First-principles data

Crystal, Symmetry, System, Functional, Remark, Result
ordered Li2RhAl0.5Ga0.5, P-4m2, -, PBEsol+DMFT, -, largest long-lived d-shell local moment in the paramagnetic state 0.032 μB; largest equal-time local magnetic moment of any d shell 1.066 μB; ratio of the quasiparticle effective mass to the band mass 1.048
CGe8Si, Imm2, "Sb(Si) defect, 1 in 5", r2SCAN meta-GGA, -, substitutional energy 0.81 eV
ordered MgS0.5Te0.5 (11-20), R3m, 6.4 Å film, PBEsol+SOC, doubtful: it includes the strain energy of another functional's geometry, surface energy per unit area 0.42 J m-2
ordered Sn0.5Ge0.5Te, Cm, "v(Te) (q = 0) defect (site 6 of 8), 48-atom cell, from the pure elements", HSE06 hybrid DFT, -, E_f 2.38 eV
HfNbSeTe3, Pm, -, vdW-DF-cx, -, density of states N(E) averaged over approximately E_F ± 0.4 eV 0.515 states/eV per atom
Mo5TaTiW, P4_2/mmc, -, EAM (force field), -, Hill shear modulus 107.5 GPa; Hill Young's modulus E_H 281.4 GPa; c11 382.9 GPa; c12 176.0 GPa; c13 176.8 GPa; c33 378.6 GPa
AgAu4Nb (1 1 0), P4/mmm, 4.1 Å film, r2SCAN+SOC, -, WF 4.69 eV
BeZn2S3, Imm2, -, r2SCAN+D3(BJ)-ATM, -, volume 17.5 Å3/atom
AuAlSeS, Cm, -, GGA-PBEsol, -, E_form -0.62 eV atom⁻¹
Bi2Pd5Sr (0 0 1), Immm, 5.7 Å film, r2SCAN meta-GGA, -, mean nearest-neighbor separation 2.761 angstrom; slab thickness between the outermost nuclei 5.358 angstrom; shortest interatomic distance d_min 2.679 angstrom
Ba2Cu6P3, P-62m, "Sr(Ba) defect, 1 in 6", HSE06 hybrid DFT, -, substitutional energy 0.22 eV
CaGeTe2, Pm, "B(Ge) defect, 1 in 8", r2SCAN meta-GGA, -, net μ_spin per cell 1 μB; maximum site-projected spin moment 0.417 μB
ordered Hg0.4Zn0.6Te (1 0 0), I-4m2, 4.4 Å film, DFT-LDA, doubtful: it includes the strain energy of another functional's geometry, surface energy per unit area 0.39 J m-2
Hg2S5SeZn4, P3m1, "Ga(Hg) defect (site 1 of 2), 1 in 6", r2SCAN meta-GGA, doubtful, substitutional energy -0.39 eV
YHOS, P21/m, "(010) surface, 7.7 Å film", HSE06 hybrid DFT, -, surface energy per unit area 0.69 J m-2
Al2AsCuSe2 (1 0 0), I-4m2, 7.9 Å film, r2SCAN meta-GGA, -, CBM depth below vacuum 4.25 eV